Simulation summary

Task: estimate the PBEsol on r²SCAN geometries result for Rh migration by the vacancy mechanism in NiSi in Pnma (on Ni's site, paired with a vacancy of Ni, axes b < a < c) (remark: not checked against measurements).
Answer: solute–vacancy binding energy (positive = attractive) 0.04 eV

Q: What does RPBE on r²SCAN geometries give for vacancy-assisted platinum migration in hexagonal Pd2Si (palladium silicide) in #189 (on the Pd sublattice, in a pair with one Pd vacancy) (remark: not checked against measurements)?
A: The solute–vacancy binding energy (positive = attractive) is 0.08 eV.

Task: estimate the RPBE on r²SCAN geometries result for Pt migration by the vacancy mechanism in Ru2Al3 in I4/mmm (starting from Pt on Al's site and a vacancy of Al, whose lowest pair has Pt moved to Ru's site) (remark: not checked against measurements; the host rearranges differently round the pair and the lone vacancy).
Answer: solute–vacancy binding energy (positive = attractive) 0.69 eV

Task: estimate the optB86b-vdW on r²SCAN geometries result for Nb migration by the vacancy mechanism in MoSi2 in I4/mmm (on Mo's site, paired with a vacancy of Mo) (remark: not checked against measurements; may not be converged with the cell's size; a structure wasn't relaxed in its final electronic state).
Answer: solute–vacancy binding energy (positive = attractive) 0.03 eV

Q: What does optB86b-vdW on r²SCAN geometries give for vacancy-assisted iron migration in tetragonal NbAl3 (niobium trialuminide) in #139 (on the Al sublattice, in a pair with one Al vacancy) (remark: not checked against measurements)?
A: The solute–vacancy binding energy (positive = attractive) is 0.00 eV.

Task: estimate the optB86b-vdW on r²SCAN geometries result for vacancy-assisted palladium migration in hexagonal TaB2 (tantalum diboride) in #191 (on the Ta sublattice, in a pair with one Ta vacancy) (remark: not checked against measurements).
Answer: solute–vacancy binding energy (positive = attractive) 0.09 eV

Q: What does optB86b-vdW on r²SCAN geometries give for vacancy-assisted lithium migration in cubic OsAl in #221 (on the Al sublattice, in a pair with one Al vacancy) (remark: not checked against measurements; a lower, disordered structure isn't counted; in the lowest pair an atom of Os has filled the Al vacancy and left its own site empty)?
A: The solute–vacancy binding energy (positive = attractive) is 0.30 eV.

Q: What does PBEsol on r²SCAN geometries give for vacancy-assisted antimony migration in cubic HfC (hafnium carbide) in #225 (on the C sublattice, in a pair with one C vacancy) (remark: not checked against measurements)?
A: The solute–vacancy binding energy (positive = attractive) is 0.19 eV.

Task: estimate the PBEsol on r²SCAN geometries result for vacancy-assisted cadmium migration in cubic TaC (tantalum carbide) in #225 (on the Ta sublattice, in a pair with one Ta vacancy) (remark: not checked against measurements).
Answer: solute–vacancy binding energy (positive = attractive) -0.06 eV

Q: What does RPBE on r²SCAN geometries give for vacancy-assisted zirconium migration in orthorhombic Mo2C (dimolybdenum carbide) in #60 (replacing molybdenum, paired with a molybdenum vacancy, with a < c < b) (remark: not checked against measurements)?
A: The solute–vacancy binding energy (positive = attractive) is 0.05 eV.

Q: What does PBEsol on r²SCAN geometries give for Be migration by the vacancy mechanism in TiN in Fm-3m (on N's site, paired with a vacancy of N) (remark: not checked against measurements)?
A: The solute–vacancy binding energy (positive = attractive) is 0.04 eV.

Q: What does DFT (r2SCAN) give for vacancy-assisted magnesium migration in hexagonal NbB2 (niobium diboride) in #191 (on the Nb sublattice, in a pair with one Nb vacancy) (remark: not checked against measurements; the ideal crystal is unstable in this method)?
A: The solute–vacancy binding energy (positive = attractive) is 0.04 eV.

Q: What does RPBE on r²SCAN geometries give for vacancy-assisted aluminum migration in orthorhombic Ni2Si (dinickel silicide) in #62 (substitutional on the Ni site, paired with a Ni vacancy, b < a < c setting) (remark: not checked against measurements)?
A: The solute–vacancy binding energy (positive = attractive) is 0.18 eV.

Task: estimate the RPBE on r²SCAN geometries result for vacancy-assisted platinum migration in hexagonal TaN (tantalum nitride) in #189 (on the Ta sublattice, in a pair with one Ta vacancy) (remark: not checked against measurements; may not be converged with the cell's size).
Answer: solute–vacancy binding energy (positive = attractive) -0.02 eV

Task: estimate the DFT (r2SCAN) result for vacancy-assisted osmium migration in orthorhombic TiSi2 (titanium disilicide) in #63 (replacing titanium, paired with a titanium vacancy, with a < c < b) (remark: not checked against measurements).
Answer: solute–vacancy binding energy (positive = attractive) 0.19 eV

Q: What does DFT (r2SCAN) give for vacancy-assisted platinum migration in orthorhombic IrSi (iridium monosilicide) in #62 (substitutional on the Ir site, paired with an Ir vacancy, b < a < c setting) (remark: not checked against measurements)?
A: The solute–vacancy binding energy (positive = attractive) is 0.03 eV.

Task: estimate the DFT (r2SCAN) result for vacancy-assisted germanium migration in cubic TiC (titanium carbide) in #225 (on the C sublattice, in a pair with one C vacancy) (remark: not checked against measurements).
Answer: solute–vacancy binding energy (positive = attractive) 0.09 eV

Task: estimate the RPBE on r²SCAN geometries result for Be migration by the vacancy mechanism in NbSi2 in P6222 (on Si's site, paired with a vacancy of Si) (remark: not checked against measurements).
Answer: solute–vacancy binding energy (positive = attractive) -0.07 eV

Q: What does PBEsol on r²SCAN geometries give for vacancy-assisted manganese migration in hexagonal NbN (niobium nitride) in #187 (on the N sublattice, in a pair with one N vacancy) (remark: not checked against measurements)?
A: The solute–vacancy binding energy (positive = attractive) is 0.66 eV.

Q: What does DFT (r2SCAN) give for vacancy-assisted cobalt migration in orthorhombic TiSi (titanium monosilicide) in #62 (on the Si site, paired with a V_Si, axes b < c < a) (remark: not checked against measurements)?
A: The solute–vacancy binding energy (positive = attractive) is 0.28 eV.

Q: What does RPBE on r²SCAN geometries give for vacancy-assisted niobium migration in tetragonal Ti2N (dititanium nitride) in #136 (on the Ti sublattice, in a pair with one Ti vacancy) (remark: not checked against measurements)?
A: The solute–vacancy binding energy (positive = attractive) is 0.16 eV.

Q: What does RPBE on r²SCAN geometries give for vacancy-assisted lithium migration in trigonal Ta2C (tantalum hemicarbide) in #164 (on the Ta sublattice, in a pair with one Ta vacancy) (remark: not checked against measurements)?
A: The solute–vacancy binding energy (positive = attractive) is 1.04 eV.

Q: What does DFT (r2SCAN) give for vacancy-assisted copper migration in cubic ScAl in #221 (on the Al sublattice, in a pair with one Al vacancy) (remark: not checked against measurements)?
A: The solute–vacancy binding energy (positive = attractive) is -0.05 eV.

Q: What does DFT (r2SCAN) give for Cu migration by the vacancy mechanism in Ni2Al3 in P-3m1 (on Ni's site, paired with a vacancy of Ni) (remark: not checked against measurements)?
A: The solute–vacancy binding energy (positive = attractive) is 0.05 eV.

Q: What does optB86b-vdW on r²SCAN geometries give for vacancy-assisted iridium migration in cubic NbC (niobium carbide) in #225 (on the Nb sublattice, in a pair with one Nb vacancy) (remark: not checked against measurements)?
A: The solute–vacancy binding energy (positive = attractive) is 0.27 eV.

Task: estimate the optB86b-vdW on r²SCAN geometries result for vacancy-assisted titanium migration in hexagonal ZrB2 (zirconium diboride) in #191 (on the Zr sublattice, in a pair with one Zr vacancy) (remark: not checked against measurements; may not be converged with the cell's size).
Answer: solute–vacancy binding energy (positive = attractive) 0.06 eV

Task: estimate the RPBE on r²SCAN geometries result for vacancy-assisted copper migration in cubic Mo3Si (trimolybdenum silicide) in #223 (on the Mo sublattice, in a pair with one Mo vacancy) (remark: not checked against measurements).
Answer: solute–vacancy binding energy (positive = attractive) 0.59 eV

Task: estimate the DFT (r2SCAN) result for K migration by the vacancy mechanism in HfB2 in P6/mmm (on Hf's site, paired with a vacancy of Hf) (remark: not checked against measurements; may not be converged with the cell's size).
Answer: solute–vacancy binding energy (positive = attractive) -0.58 eV